Relaxed structures from a DFT study of the aqueous cleavage of the Si-O bond of Si(CH2OH)(OH)2-OSiH3 (a cluster model of a low-k film or a silane's monolayer) by acid hydrolysis with H3O⁺; 3 further explicit waters

They can include metastable forms and fragments. Learned potentials proposed many of the starting structures.

The reactants' complex (1 C, 17 H, 8 O and 2 Si atoms, charge +1, singlet), relaxed in B3LYP-D4 in a continuum of water:
28
pbc="F F F"
O 0.479 0.811 -1.836
C -0.931 0.57 -1.632
Si -1.398 0.949 0.141
O -0.822 -0.145 1.222
O -3.036 0.991 0.141
O -0.765 2.375 0.602
Si 0.465 3.469 0.532
O 2.116 -0.825 -0.686
O 0.95 -3.089 -0.828
O -1.29 -2.764 0.746
O 1.855 -0.189 1.779
H 0.667 0.832 -2.788
H -1.185 -0.474 -1.89
H -1.515 1.225 -2.299
H -1.034 -1.105 1.083
H -3.521 0.983 0.98
H 0.525 4.078 -0.817
H 1.754 2.803 0.836
H 0.193 4.517 1.542
H 1.491 -0.18 -1.169
H 2.098 -0.55 0.306
H 1.675 -1.758 -0.74
H 0.15 -3.051 -0.249
H 1.487 -3.821 -0.487
H -2.116 -2.925 0.259
H -1.349 -3.326 1.536
H 2.186 0.7 1.982
H 0.871 -0.101 1.734

The products' complex (1 C, 17 H, 8 O and 2 Si atoms, charge +1, singlet), relaxed in B3LYP-D4 in a continuum of water:
28
pbc="F F F"
O -2.242 0.459 -0.798
C -2.395 -0.976 -0.669
Si -0.723 -1.821 -0.77
O 0.046 -1.485 -2.173
O 0.226 -1.423 0.521
O 1.494 1.089 0.288
Si 2.914 1.481 1.082
O -1.046 -0.357 2.765
O -0.961 1.584 1.114
O 1.272 0.968 -2.36
O -1.073 -3.416 -0.692
H -3.115 0.866 -0.921
H -3.034 -1.348 -1.487
H -2.897 -1.22 0.283
H 0.486 -0.609 -2.295
H 0.778 -0.611 0.456
H 3.311 2.874 0.764
H 2.613 1.34 2.522
H 3.992 0.549 0.676
H -0.574 -0.952 2.139
H -1.518 1.186 0.345
H -0.468 -0.28 3.541
H -0.005 1.522 0.801
H -1.027 0.888 1.875
H 2.102 0.972 -2.865
H 0.729 1.671 -2.754
H -0.358 -4.07 -0.677
H 1.472 1.117 -0.712

An intermediate (1 C, 17 H, 8 O and 2 Si atoms, charge +1, singlet), relaxed in B3LYP-D4 in a continuum of water:
28
pbc="F F F"
O -0.028 0.668 -2.369
C 0.744 -0.215 -1.523
Si -0.271 -0.645 0.012
O -0.356 -2.193 0.581
O -1.14 0.553 0.751
O 1.193 -0.409 1.15
Si 1.926 -1.527 2.192
O 2.056 1.906 0.968
O 0.617 3.028 -1.009
O -4.151 -0.845 -0.178
O -1.755 -0.953 -1.141
H 0.35 0.669 -3.262
H 1.702 0.258 -1.263
H 0.974 -1.151 -2.062
H -0.987 -2.799 0.168
H -0.734 0.973 1.523
H 0.96 -1.963 3.218
H 3.036 -0.77 2.812
H 2.446 -2.666 1.412
H 1.548 2.368 0.24
H 1.596 0.588 1.103
H 1.114 3.642 -1.57
H 0.334 2.298 -1.607
H 1.873 2.408 1.779
H -4.454 -1.707 0.152
H -4.194 -0.254 0.591
H -1.706 -0.353 -1.914
H -2.696 -0.906 -0.755
